Relaxed structures from a DFT study of interstitial B at the C core of the basal 90° Shockley partial in SiC (P63mc)

They can include metastable forms and reference structures, such as a clean host or a free molecule. Learned potentials proposed many of the starting structures, and made any amorphous part.

The defect in the dipole's cell (BC448Si448, charge +1), relaxed in r2SCAN:
897
Lattice="19.5527 -20.1928 -1.5565 17.7566 20.1928 1.5522 0 0 12.3107" pbc="T T T"
C 8.877 -5.49 -0.05
C 10.603 -2.965 -0.056
Si 8.861 -2.462 -0.099
C 17.578 -17.965 -0.003
Si 19.367 -17.342 0.006
C 19.456 -15.45 0.001
Si 15.939 -14.792 -0.004
Si 21.244 -14.826 0.002
C 15.97 -12.901 -0.007
C 21.285 -12.925 -0.005
Si 14.206 -12.269 -0.009
Si 19.512 -12.288 -0.006
Si 24.857 -12.318 -0.014
C 14.203 -10.394 -0.013
C 19.52 -10.396 -0.01
C 24.867 -10.407 -0.011
Si 12.428 -9.782 -0.013
Si 17.742 -9.762 -0.011
Si 23.084 -9.76 -0.01
Si 28.432 -9.764 -0.014
C 12.407 -7.904 -0.02
C 17.718 -7.869 -0.015
C 23.075 -7.849 -0.01
C 28.439 -7.836 -0.007
Si 8.88 -7.35 -0.028
Si 14.166 -7.269 -0.02
Si 19.489 -7.24 -0.013
Si 24.856 -7.202 -0.008
Si 30.23 -7.206 -0.015
C 14.117 -5.385 -0.025
C 19.434 -5.35 -0.016
C 24.827 -5.29 -0.005
C 30.255 -5.29 -0.018
Si 5.379 -4.856 0.012
Si 10.628 -4.843 -0.038
Si 15.867 -4.738 -0.021
Si 21.2 -4.707 -0.015
Si 32.074 -4.689 -0.006
Si 26.616 -4.62 0.031
C 5.442 -2.976 0.035
C 15.757 -2.845 -0.023
C 21.085 -2.812 -0.019
C 32.156 -2.783 -0.009
Si 3.745 -2.265 0.045
Si 13.967 -2.234 -0.03
Si 19.267 -2.197 -0.018
Si 24.642 -2.118 0.008
Si 30.368 -2.107 -0.024
C 19.061 -0.311 -0.017
C 36 -0.305 0.006
Si 0.483 0.32 0.029
C 26.562 -2.686 0.091
C 3.967 -0.363 0.122
Si 5.77 0.243 0.251
Si 27.171 0.537 0.369
C 8.019 -3.074 1.43
Si 9.317 0.228 1.373
Si 25.082 0.533 1.399
C 22.123 -15.47 1.544
C 16.807 -15.43 1.535
Si 23.924 -14.857 1.537
Si 18.585 -14.807 1.537
C 13.327 -12.877 1.531
C 18.624 -12.911 1.533
C 23.957 -12.947 1.529
Si 16.856 -12.277 1.531
Si 22.18 -12.298 1.533
C 11.548 -10.404 1.526
C 16.858 -10.393 1.527
C 22.192 -10.399 1.53
C 27.539 -10.415 1.525
Si 9.772 -9.805 1.526
Si 15.083 -9.769 1.525
Si 20.408 -9.763 1.529
Si 25.76 -9.759 1.528
C 9.76 -7.937 1.516
C 15.058 -7.883 1.518
C 20.39 -7.863 1.526
C 25.76 -7.837 1.53
Si 11.521 -7.308 1.518
Si 16.821 -7.251 1.522
Si 22.166 -7.228 1.527
Si 27.546 -7.191 1.536
C 6.236 -5.483 1.542
C 11.491 -5.433 1.511
C 16.766 -5.364 1.518
C 22.117 -5.333 1.526
C 27.553 -5.271 1.547
Si 8.004 -4.913 1.49
Si 13.23 -4.768 1.513
Si 18.523 -4.723 1.521
Si 23.891 -4.678 1.531
Si 29.379 -4.657 1.535
C 13.139 -2.874 1.51
C 18.406 -2.83 1.518
C 23.775 -2.784 1.531
C 29.45 -2.76 1.537
Si 11.365 -2.28 1.5
Si 16.602 -2.211 1.517
Si 21.94 -2.176 1.525
Si 33.107 -2.173 1.535
C 11.1 -0.391 1.515
C 16.379 -0.326 1.525
C 21.697 -0.294 1.521
C 33.353 -0.28 1.509
Si 14.552 0.293 1.534
Si 19.901 0.329 1.525
Si 35.152 0.337 1.536
Si 29.923 0.396 1.528
C 8.975 2.099 1.465
C 14.393 2.186 1.527
C 19.733 2.221 1.529
C 24.915 2.386 1.548
Si 10.769 2.772 1.508
Si 16.167 2.826 1.528
Si 21.477 2.864 1.532
C 5.256 4.685 1.548
C 10.698 4.665 1.523
C 16.078 4.716 1.533
C 21.402 4.748 1.541
C 31.922 4.783 1.548
Si 7.067 5.292 1.513
Si 12.483 5.325 1.529
Si 17.848 5.356 1.536
Si 23.152 5.402 1.55
C 7.084 7.215 1.527
C 12.449 7.231 1.535
C 17.803 7.251 1.541
C 23.121 7.281 1.549
C 28.428 7.326 1.545
Si 10.659 7.856 1.536
Si 16.019 7.873 1.541
Si 21.344 7.883 1.545
C 10.658 9.771 1.542
C 16.007 9.766 1.545
C 21.326 9.76 1.546
C 26.644 9.779 1.542
Si 14.229 10.405 1.546
Si 19.554 10.389 1.547
Si 24.867 10.379 1.545
C 24.862 12.25 1.545
C 20.229 -17.982 1.551
Si 22.037 -17.363 1.56
C 2.86 -2.884 1.573
Si 6.325 -2.397 1.581
Si 27.658 -2.094 1.608
C 1.31 -0.322 1.579
Si 3.097 0.3 1.619
C 3.351 2.186 1.574
C 30.083 2.29 1.562
Si 5.184 2.791 1.575
Si 31.857 2.897 1.55
Si 26.666 2.992 1.602
C 26.669 4.848 1.574
Si 28.429 5.46 1.551
Si 26.653 7.916 1.55
C 14.247 12.31 1.551
C 19.56 12.279 1.552
Si 16.033 12.929 1.552
Si 21.333 12.881 1.553
C 16.086 14.823 1.558
C 21.365 14.762 1.56
Si 17.878 15.445 1.562
C 17.991 17.342 1.572
Si 16.242 17.993 1.564
C 28.153 -0.239 1.739
C 6.675 -0.557 1.842
C 8.207 -0.547 2.581
Si 8.777 -2.373 2.947
C 8.87 -5.491 3.038
C 14.123 -5.395 3.047
Si 10.606 -4.825 3.043
C 10.553 -2.924 3.037
Si 24.683 -2.122 3.04
C 24.415 -0.239 2.996
C 30.815 -0.249 3.019
Si 22.561 0.359 3.039
Si 7.938 2.726 3.007
C 7.959 4.639 3.039
C 17.573 -17.963 3.078
Si 19.364 -17.339 3.086
C 19.454 -15.448 3.079
Si 15.95 -14.778 3.074
Si 21.243 -14.823 3.08
C 15.977 -12.893 3.071
C 21.284 -12.923 3.073
Si 14.209 -12.271 3.07
Si 19.511 -12.287 3.072
Si 24.857 -12.317 3.066
C 14.205 -10.396 3.065
C 19.52 -10.396 3.068
C 24.867 -10.406 3.068
Si 12.43 -9.787 3.062
Si 17.741 -9.764 3.066
Si 23.084 -9.76 3.068
Si 28.432 -9.764 3.067
C 12.411 -7.913 3.052
C 17.717 -7.871 3.061
C 23.075 -7.849 3.067
C 28.439 -7.835 3.076
Si 8.879 -7.35 3.057
Si 14.169 -7.275 3.055
Si 19.487 -7.241 3.063
Si 24.857 -7.203 3.068
Si 30.23 -7.207 3.078
C 19.431 -5.351 3.061
C 24.83 -5.293 3.067
C 30.257 -5.29 3.087
Si 5.387 -4.839 3.092
Si 15.868 -4.74 3.055
Si 21.198 -4.709 3.063
Si 32.08 -4.697 3.08
Si 26.619 -4.623 3.076
C 5.462 -2.961 3.12
C 15.76 -2.846 3.054
C 21.078 -2.817 3.06
C 32.175 -2.802 3.086
C 26.57 -2.691 3.078
Si 3.756 -2.259 3.114
Si 13.969 -2.241 3.055
Si 19.263 -2.199 3.058
Si 30.406 -2.111 3.074
C 3.941 -0.358 3.148
C 13.687 -0.358 3.094
C 19.048 -0.314 3.052
C 35.985 -0.303 3.092
Si 11.816 0.23 3.128
Si 0.48 0.32 3.119
Si 17.25 0.314 3.054
Si 32.557 0.362 3.06
C 6.065 2.12 3.1
C 11.671 2.127 3.066
C 17.08 2.207 3.061
C 22.361 2.245 3.073
C 32.71 2.257 3.084
C 27.529 2.379 3.149
Si 13.467 2.79 3.068
Si 18.836 2.844 3.065
Si 24.077 2.928 3.097
Si 34.483 2.873 3.087
Si 29.278 3.001 3.096
C 13.385 4.686 3.068
C 18.749 4.73 3.074
C 24.036 4.8 3.099
C 29.302 4.854 3.086
Si 9.766 5.282 3.062
Si 15.167 5.339 3.073
Si 20.508 5.372 3.079
Si 25.787 5.444 3.108
Si 31.071 5.44 3.086
C 9.762 7.207 3.073
C 15.126 7.241 3.078
C 20.466 7.26 3.083
C 25.772 7.312 3.093
Si 7.981 7.857 3.072
Si 13.338 7.864 3.078
Si 18.687 7.876 3.081
Si 23.996 7.9 3.088
Si 29.312 7.923 3.084
C 13.332 9.769 3.083
C 18.67 9.762 3.085
C 23.982 9.768 3.084
Si 11.553 10.42 3.082
Si 16.897 10.398 3.085
Si 22.207 10.38 3.086
C 11.565 12.342 3.087
C 16.911 12.296 3.09
C 22.206 12.259 3.09
Si 23.979 12.846 3.089
Si 18.689 12.911 3.093
Si 13.361 12.952 3.088
C 18.737 14.801 3.1
C 13.404 14.851 3.091
Si 20.517 15.413 3.105
Si 15.212 15.466 3.096
C 15.318 17.365 3.1
Si 18.885 17.973 3.118
Si 5.727 0.232 3.22
Si 27.875 0.565 3.444
Si 8.303 0.21 4.356
C 8.038 -3.02 4.528
Si 29.966 0.542 4.477
C 8.795 2.074 4.525
C 20.23 -17.979 4.625
Si 22.037 -17.359 4.635
C 22.123 -15.467 4.62
C 16.805 -15.432 4.614
Si 23.924 -14.855 4.616
Si 18.583 -14.808 4.617
C 13.324 -12.885 4.609
C 18.623 -12.912 4.612
C 23.957 -12.946 4.608
Si 16.857 -12.278 4.611
Si 22.18 -12.298 4.611
C 11.551 -10.406 4.603
C 16.859 -10.393 4.606
C 22.191 -10.398 4.608
C 27.538 -10.416 4.604
Si 9.774 -9.811 4.603
Si 15.083 -9.769 4.603
Si 20.409 -9.762 4.607
Si 25.76 -9.759 4.607
C 9.764 -7.948 4.591
C 15.058 -7.883 4.597
C 20.391 -7.861 4.603
C 25.759 -7.835 4.609
Si 11.525 -7.319 4.587
Si 16.821 -7.252 4.599
Si 22.169 -7.225 4.605
Si 27.541 -7.182 4.614
C 6.246 -5.472 4.618
C 11.5 -5.451 4.573
C 16.767 -5.367 4.595
C 22.124 -5.328 4.603
C 27.531 -5.247 4.626
Si 8.009 -4.882 4.574
Si 13.243 -4.792 4.589
Si 18.524 -4.725 4.598
Si 23.902 -4.672 4.603
Si 29.334 -4.606 4.612
C 13.174 -2.91 4.587
C 18.41 -2.832 4.596
C 23.809 -2.769 4.594
C 29.332 -2.631 4.609
Si 11.408 -2.361 4.604
Si 6.357 -2.312 4.649
Si 16.612 -2.214 4.592
Si 21.952 -2.175 4.593
Si 33.116 -2.173 4.618
C 16.414 -0.328 4.59
C 21.7 -0.295 4.567
C 33.351 -0.281 4.616
Si 14.608 0.293 4.593
Si 19.902 0.328 4.581
Si 35.146 0.339 4.631
Si 25.122 0.385 4.596
C 14.412 2.185 4.593
C 19.73 2.22 4.601
C 24.962 2.284 4.629
C 30.141 2.393 4.625
Si 10.694 2.688 4.587
Si 16.177 2.829 4.6
Si 21.471 2.864 4.608
Si 31.891 2.94 4.624
C 10.662 4.62 4.602
C 5.261 4.68 4.634
C 16.082 4.717 4.608
C 21.4 4.75 4.617
C 31.942 4.812 4.624
Si 7.068 5.292 4.602
Si 12.462 5.301 4.606
Si 17.85 5.358 4.613
Si 23.146 5.414 4.626
Si 28.429 5.449 4.634
C 7.084 7.216 4.611
C 12.44 7.218 4.613
C 17.804 7.252 4.619
C 23.118 7.289 4.625
C 28.428 7.319 4.625
Si 10.657 7.856 4.612
Si 16.019 7.873 4.617
Si 21.342 7.886 4.623
Si 26.654 7.913 4.628
C 10.658 9.772 4.619
C 16.007 9.766 4.622
C 21.325 9.762 4.625
C 26.644 9.775 4.619
Si 14.229 10.406 4.621
Si 19.554 10.392 4.625
Si 24.867 10.377 4.624
C 24.863 12.247 4.624
C 14.246 12.312 4.626
C 19.563 12.281 4.63
Si 16.033 12.929 4.629
Si 21.336 12.886 4.631
C 16.084 14.824 4.635
C 21.371 14.767 4.64
Si 17.876 15.446 4.641
Si 16.237 17.994 4.645
C 2.872 -2.872 4.651
Si 27.378 -2.066 4.674
C 1.343 -0.321 4.666
Si 3.158 0.295 4.703
C 3.366 2.184 4.661
Si 5.2 2.779 4.66
Si 26.672 2.973 4.676
C 26.666 4.834 4.65
C 17.987 17.345 4.653
C 11.018 -0.531 4.788
C 6.566 -0.413 4.757
C 26.895 -0.234 4.798
C 9.484 -0.564 5.521
Si 8.971 -2.395 5.985
C 15.971 -12.901 6.149
Si 14.207 -12.27 6.146
Si 19.512 -12.287 6.15
Si 24.858 -12.318 6.145
C 14.205 -10.396 6.143
C 19.52 -10.396 6.146
C 24.867 -10.407 6.146
Si 12.429 -9.787 6.141
Si 17.742 -9.763 6.144
Si 23.084 -9.76 6.146
Si 28.432 -9.763 6.142
C 12.409 -7.911 6.133
C 17.718 -7.87 6.139
C 23.075 -7.849 6.145
C 28.439 -7.835 6.148
Si 8.88 -7.36 6.127
Si 14.169 -7.277 6.137
Si 19.488 -7.241 6.141
Si 24.856 -7.202 6.147
Si 30.23 -7.206 6.141
C 8.885 -5.509 6.103
C 14.126 -5.399 6.133
C 19.434 -5.351 6.138
C 30.255 -5.29 6.138
Si 10.641 -4.888 6.131
Si 15.874 -4.745 6.135
Si 21.201 -4.708 6.14
Si 32.073 -4.689 6.15
C 10.652 -3.055 6.13
C 15.776 -2.853 6.134
C 21.088 -2.813 6.134
C 32.155 -2.783 6.147
Si 13.996 -2.248 6.128
Si 19.271 -2.198 6.133
Si 30.368 -2.107 6.131
C 13.812 -0.358 6.133
C 19.072 -0.313 6.129
C 24.236 -0.263 6.098
C 30.636 -0.215 6.084
Si 17.269 0.314 6.129
Si 22.494 0.349 6.12
Si 32.488 0.373 6.133
C 11.71 2.127 6.111
C 17.086 2.207 6.137
C 22.351 2.244 6.144
Si 7.965 2.718 6.115
Si 13.488 2.804 6.125
Si 18.84 2.843 6.143
C 7.968 4.636 6.138
C 13.395 4.695 6.142
Si 9.769 5.286 6.14
Si 15.174 5.345 6.146
C 9.764 7.21 6.149
C 17.577 -17.964 6.153
Si 19.367 -17.341 6.162
C 19.456 -15.449 6.157
Si 15.939 -14.792 6.151
Si 21.244 -14.825 6.159
C 21.285 -12.924 6.151
C 24.827 -5.29 6.15
Si 5.396 -4.821 6.155
Si 26.616 -4.62 6.186
C 5.479 -2.926 6.176
C 26.562 -2.686 6.246
Si 3.773 -2.244 6.194
Si 24.641 -2.118 6.163
C 35.999 -0.304 6.163
Si 12.022 0.235 6.154
Si 0.482 0.323 6.187
C 6.107 2.134 6.22
C 32.697 2.259 6.162
C 27.517 2.354 6.227
Si 24.07 2.932 6.151
Si 29.269 2.949 6.179
Si 34.478 2.87 6.168
C 18.751 4.73 6.151
C 24.033 4.802 6.158
C 29.296 4.823 6.172
Si 20.51 5.372 6.156
Si 25.786 5.442 6.182
Si 31.065 5.428 6.164
C 15.129 7.244 6.154
C 20.467 7.26 6.161
C 25.772 7.31 6.169
Si 7.981 7.858 6.152
Si 13.34 7.864 6.151
Si 18.688 7.878 6.158
Si 23.996 7.899 6.165
Si 29.313 7.923 6.161
C 13.334 9.767 6.157
C 18.671 9.764 6.162
C 23.982 9.765 6.162
Si 11.555 10.416 6.159
Si 16.897 10.4 6.161
Si 22.209 10.383 6.164
C 11.57 12.331 6.165
C 16.912 12.297 6.167
C 22.211 12.263 6.168
Si 13.363 12.949 6.167
Si 18.691 12.914 6.17
Si 23.984 12.854 6.165
C 13.409 14.848 6.173
C 18.741 14.805 6.178
Si 20.523 15.422 6.182
Si 15.213 15.465 6.175
C 15.322 17.363 6.182
Si 18.894 17.976 6.197
C 4.042 -0.351 6.264
Si 5.921 0.244 6.331
Si 27.171 0.537 6.525
Si 9.467 0.189 7.347
C 8.064 -3.042 7.534
Si 8.019 -4.892 7.621
Si 25.08 0.533 7.555
C 9.001 2.071 7.578
Si 10.789 2.77 7.646
C 20.23 -17.982 7.704
C 22.123 -15.47 7.7
C 16.807 -15.43 7.691
Si 23.924 -14.858 7.695
Si 18.584 -14.807 7.693
C 13.327 -12.878 7.686
C 18.623 -12.911 7.689
C 23.956 -12.948 7.687
Si 16.856 -12.278 7.686
Si 22.18 -12.299 7.689
C 11.55 -10.405 7.683
C 16.859 -10.394 7.682
C 22.192 -10.399 7.686
C 27.54 -10.415 7.681
Si 9.773 -9.809 7.683
Si 15.083 -9.77 7.682
Si 20.408 -9.763 7.685
Si 25.761 -9.759 7.684
C 9.763 -7.942 7.673
C 15.059 -7.885 7.677
C 20.39 -7.863 7.681
C 25.76 -7.837 7.686
Si 11.528 -7.324 7.679
Si 16.823 -7.253 7.678
Si 22.166 -7.228 7.683
Si 27.546 -7.19 7.691
C 6.248 -5.471 7.683
C 11.507 -5.461 7.677
C 16.77 -5.368 7.675
C 22.117 -5.333 7.681
C 27.553 -5.271 7.703
Si 13.242 -4.781 7.671
Si 18.528 -4.726 7.677
Si 23.891 -4.679 7.686
Si 29.379 -4.657 7.691
C 2.865 -2.879 7.715
C 13.174 -2.89 7.671
C 18.418 -2.833 7.674
C 23.775 -2.784 7.687
C 29.45 -2.76 7.692
Si 6.377 -2.363 7.717
Si 11.41 -2.306 7.653
Si 16.623 -2.214 7.672
Si 21.94 -2.177 7.68
Si 33.106 -2.173 7.691
C 11.23 -0.411 7.678
C 1.328 -0.32 7.724
C 16.436 -0.327 7.671
C 21.698 -0.294 7.676
C 33.352 -0.28 7.664
Si 3.129 0.301 7.747
Si 14.644 0.299 7.669
Si 19.902 0.328 7.679
Si 35.15 0.338 7.691
Si 29.922 0.396 7.684
C 3.36 2.19 7.733
C 14.417 2.191 7.666
C 19.733 2.22 7.683
C 30.083 2.29 7.718
C 24.914 2.385 7.704
Si 5.195 2.789 7.736
Si 16.182 2.833 7.675
Si 21.477 2.864 7.687
Si 31.857 2.897 7.706
C 5.259 4.685 7.714
C 10.703 4.666 7.673
C 16.085 4.721 7.684
C 21.403 4.748 7.696
C 26.668 4.848 7.73
C 31.922 4.783 7.704
Si 7.071 5.289 7.683
Si 12.487 5.328 7.682
Si 17.853 5.36 7.689
Si 23.153 5.401 7.705
Si 28.429 5.46 7.706
C 7.085 7.214 7.692
C 12.451 7.234 7.691
C 17.805 7.253 7.695
C 23.121 7.28 7.704
C 28.429 7.325 7.7
Si 10.66 7.858 7.689
Si 16.021 7.876 7.693
Si 21.345 7.884 7.7
Si 26.653 7.914 7.706
C 10.659 9.773 7.697
C 16.008 9.768 7.699
C 21.327 9.761 7.702
C 26.644 9.775 7.698
Si 14.23 10.406 7.698
Si 19.556 10.393 7.702
Si 24.867 10.376 7.7
C 24.863 12.244 7.699
C 14.247 12.311 7.705
C 19.566 12.284 7.707
Si 16.033 12.929 7.707
Si 21.34 12.891 7.707
C 16.085 14.823 7.713
C 21.379 14.776 7.714
Si 17.877 15.446 7.717
C 17.987 17.343 7.728
Si 16.24 17.994 7.72
Si 27.657 -2.093 7.764
Si 26.665 2.991 7.757
C 28.153 -0.239 7.895
C 6.802 -0.527 7.998
C 8.433 -0.56 8.7
Si 8.81 -2.392 9.071
C 17.573 -17.964 9.232
Si 19.363 -17.341 9.239
C 19.453 -15.449 9.234
Si 15.95 -14.778 9.229
Si 21.241 -14.824 9.235
C 15.977 -12.893 9.227
C 21.283 -12.924 9.228
Si 14.209 -12.272 9.226
Si 19.511 -12.287 9.228
Si 24.86 -12.321 9.221
C 14.206 -10.397 9.222
C 19.52 -10.396 9.224
C 24.869 -10.408 9.223
Si 12.431 -9.788 9.222
Si 17.741 -9.764 9.222
Si 23.085 -9.761 9.224
Si 28.433 -9.762 9.222
C 12.414 -7.915 9.216
C 17.717 -7.871 9.219
C 23.075 -7.85 9.222
C 28.439 -7.834 9.231
Si 8.878 -7.346 9.206
Si 14.17 -7.273 9.216
Si 19.488 -7.242 9.22
Si 24.857 -7.203 9.224
Si 30.23 -7.206 9.233
C 8.871 -5.482 9.183
C 14.127 -5.392 9.211
C 19.433 -5.352 9.218
C 24.83 -5.293 9.223
C 30.257 -5.29 9.243
Si 5.384 -4.854 9.224
Si 10.616 -4.833 9.195
Si 15.875 -4.741 9.213
Si 21.199 -4.71 9.219
Si 32.08 -4.697 9.235
Si 26.619 -4.623 9.231
C 5.454 -2.978 9.226
C 10.568 -2.945 9.178
C 15.778 -2.849 9.212
C 21.081 -2.817 9.218
C 32.175 -2.802 9.242
C 26.57 -2.691 9.234
Si 3.753 -2.257 9.248
Si 13.999 -2.234 9.204
Si 19.267 -2.199 9.216
Si 24.682 -2.122 9.196
Si 30.406 -2.111 9.23
C 13.817 -0.346 9.206
C 19.056 -0.315 9.213
C 35.989 -0.303 9.243
C 24.413 -0.239 9.152
C 30.815 -0.249 9.175
Si 12.03 0.272 9.179
Si 17.264 0.315 9.216
Si 22.559 0.358 9.196
Si 32.556 0.362 9.215
C 11.734 2.162 9.19
C 17.083 2.208 9.217
C 22.36 2.245 9.229
C 32.709 2.257 9.239
Si 8.005 2.663 9.157
Si 13.507 2.818 9.207
Si 18.838 2.845 9.221
Si 34.482 2.873 9.242
C 7.981 4.603 9.2
C 13.407 4.707 9.22
C 18.751 4.732 9.228
C 29.302 4.854 9.241
Si 9.778 5.286 9.212
Si 15.182 5.352 9.225
Si 20.509 5.373 9.234
Si 31.072 5.44 9.242
C 9.764 7.209 9.226
C 15.134 7.25 9.232
C 20.467 7.261 9.238
C 25.772 7.311 9.249
Si 7.983 7.858 9.229
Si 13.344 7.872 9.23
Si 18.688 7.878 9.235
Si 23.996 7.9 9.243
Si 29.312 7.922 9.24
C 13.334 9.774 9.237
C 18.671 9.764 9.239
C 23.982 9.767 9.24
Si 11.553 10.421 9.237
Si 16.897 10.4 9.239
Si 22.209 10.383 9.241
C 11.565 12.343 9.242
C 16.912 12.297 9.244
C 22.211 12.263 9.244
Si 18.691 12.913 9.247
Si 23.985 12.853 9.237
Si 13.361 12.952 9.243
C 13.404 14.852 9.246
C 3.961 -0.355 9.275
Si 5.76 0.241 9.309
Si 0.486 0.32 9.264
C 6.104 2.107 9.272
C 27.528 2.379 9.304
Si 2.485 2.829 9.268
Si 24.076 2.928 9.253
Si 29.278 3.001 9.252
C 24.035 4.8 9.255
Si 25.787 5.444 9.264
C 18.74 14.803 9.253
Si 20.52 15.418 9.253
Si 15.211 15.467 9.251
C 15.317 17.365 9.256
Si 18.89 17.976 9.265
Si 27.875 0.566 9.599
Si 9.343 0.227 10.404
Si 29.966 0.542 10.632
C 9.762 -7.938 10.746
Si 11.524 -7.31 10.747
C 11.496 -5.437 10.734
Si 8.003 -4.888 10.718
Si 13.235 -4.769 10.741
C 8.012 -3.015 10.667
C 13.149 -2.875 10.732
Si 11.378 -2.284 10.705
C 11.146 -0.39 10.658
C 21.698 -0.294 10.726
Si 19.9 0.328 10.744
C 8.985 2.075 10.677
Si 10.792 2.774 10.727
C 20.229 -17.982 10.778
Si 22.034 -17.364 10.785
C 22.122 -15.471 10.773
C 16.805 -15.432 10.77
Si 23.922 -14.857 10.765
Si 18.583 -14.808 10.773
C 13.324 -12.884 10.765
C 18.623 -12.912 10.768
C 23.956 -12.948 10.76
Si 16.856 -12.277 10.766
Si 22.18 -12.299 10.765
C 11.549 -10.404 10.76
C 16.858 -10.393 10.762
C 22.192 -10.399 10.763
C 27.539 -10.417 10.757
Si 9.773 -9.806 10.758
Si 15.083 -9.768 10.76
Si 20.409 -9.762 10.762
Si 25.761 -9.759 10.761
C 15.058 -7.882 10.756
C 20.392 -7.861 10.759
C 25.759 -7.835 10.764
Si 16.822 -7.251 10.757
Si 22.169 -7.225 10.761
Si 27.541 -7.181 10.77
C 6.237 -5.472 10.768
C 16.768 -5.365 10.754
C 22.124 -5.328 10.759
C 27.531 -5.247 10.782
Si 18.525 -4.724 10.756
Si 23.902 -4.671 10.759
Si 29.334 -4.606 10.767
C 2.872 -2.875 10.795
C 18.411 -2.832 10.756
C 23.809 -2.769 10.75
C 29.332 -2.631 10.764
Si 6.27 -2.444 10.785
Si 16.614 -2.212 10.754
Si 21.951 -2.174 10.751
Si 33.118 -2.174 10.773
Si 27.378 -2.066 10.829
C 1.343 -0.323 10.81
C 16.419 -0.325 10.759
C 33.353 -0.281 10.77
Si 3.152 0.291 10.835
Si 14.62 0.301 10.755
Si 35.149 0.338 10.784
Si 25.121 0.385 10.751
C 3.37 2.178 10.811
C 14.416 2.195 10.753
C 19.728 2.22 10.76
C 24.962 2.284 10.785
C 30.141 2.393 10.781
Si 5.206 2.77 10.808
Si 16.181 2.833 10.758
Si 21.47 2.864 10.765
Si 31.891 2.94 10.779
Si 26.672 2.973 10.831
C 5.265 4.671 10.788
C 10.701 4.666 10.751
C 16.086 4.722 10.764
C 21.4 4.75 10.773
C 26.666 4.835 10.806
C 31.942 4.812 10.78
Si 7.077 5.272 10.75
Si 12.489 5.329 10.759
Si 17.853 5.36 10.769
Si 23.146 5.415 10.782
Si 28.429 5.45 10.789
C 7.087 7.204 10.764
C 12.451 7.235 10.768
C 17.806 7.254 10.774
C 23.117 7.289 10.781
C 28.428 7.319 10.781
Si 10.66 7.858 10.767
Si 16.022 7.877 10.773
Si 21.342 7.886 10.778
Si 26.653 7.914 10.785
C 10.659 9.773 10.774
C 16.008 9.769 10.777
C 21.325 9.763 10.779
C 26.644 9.776 10.776
Si 14.23 10.409 10.777
Si 19.553 10.391 10.78
Si 24.867 10.379 10.778
C 14.246 12.314 10.781
C 19.561 12.28 10.785
C 24.863 12.251 10.776
Si 16.034 12.93 10.784
Si 21.334 12.883 10.784
C 16.085 14.824 10.789
C 21.368 14.763 10.789
Si 17.878 15.447 10.793
C 17.989 17.346 10.803
Si 16.238 17.994 10.797
C 6.298 -0.537 10.892
C 26.895 -0.234 10.954
B 7.558 -0.455 11.485
C 8.812 -0.565 12.085
C 30.638 -0.215 12.239
C 13.739 -0.348 12.279
C 24.236 -0.263 12.254
Si 11.929 0.271 12.267
Si 17.251 0.315 12.3
Si 22.494 0.349 12.276
Si 32.49 0.373 12.287
C 11.71 2.16 12.275
C 17.079 2.208 12.301
C 22.351 2.245 12.3
C 32.697 2.258 12.318
Si 8.005 2.677 12.262
Si 13.492 2.811 12.29
Si 18.836 2.842 12.302
Si 24.071 2.933 12.307
Si 29.27 2.949 12.334
Si 34.479 2.87 12.323
C 7.979 4.608 12.28
C 13.4 4.702 12.299
C 18.749 4.73 12.308
C 24.033 4.802 12.313
C 29.296 4.823 12.327
Si 9.778 5.287 12.293
Si 15.177 5.348 12.304
Si 20.508 5.371 12.313
Si 25.786 5.442 12.337
Si 31.065 5.429 12.32
C 9.764 7.209 12.304
C 15.132 7.247 12.309
C 20.467 7.26 12.316
C 25.772 7.31 12.325
Si 7.982 7.857 12.303
Si 13.344 7.87 12.309
Si 18.687 7.877 12.315
Si 23.996 7.9 12.321
Si 29.312 7.924 12.317
C 13.336 9.771 12.315
C 18.67 9.762 12.318
C 23.982 9.768 12.318
Si 11.555 10.416 12.315
Si 16.897 10.399 12.318
Si 22.208 10.382 12.319
C 11.571 12.332 12.32
C 16.911 12.297 12.323
C 22.208 12.262 12.322
Si 13.364 12.949 12.323
Si 18.69 12.912 12.324
Si 23.982 12.851 12.318
C 13.41 14.848 12.328
C 18.74 14.804 12.331
Si 20.522 15.416 12.333
Si 15.214 15.465 12.33
C 15.324 17.363 12.336
Si 18.892 17.973 12.346
C 6.107 2.102 12.36
C 27.517 2.354 12.382
